With HSE06 on r2SCAN geometries, we obtain for an O atom (bonded to 2 In and 1 Ga at 1.86 to 2.11 Å) in InGaZnO4 quenched into the amorphous state at 270 K ps⁻¹ (defect-free, melt-quenched sample 3) (remark: such values missed their lab check; a learned potential made the glass) a ¹⁷O quadrupolar coupling constant C_Q of 4.65 MHz.